Task: estimate the r²SCAN result for Sr2Sn4Te5S (C2/m).
Answer: mass per unit volume 5.555 g/cm3, mean distance to the closest neighbouring atom 3.106 angstrom, a-axis lattice constant 7.821 angstrom, b-axis length 13.66 angstrom, unit-cell edge length c 7.824 angstrom and β angle of the conventional unit cell 109.2 degrees

Q: What does PET-MAD-S 1.6+D3(BJ) (machine-learned potential) give for BiLaLi₂S₄ (No. 10)?
A: The Debye temperature from elastic constants is 277.0 K.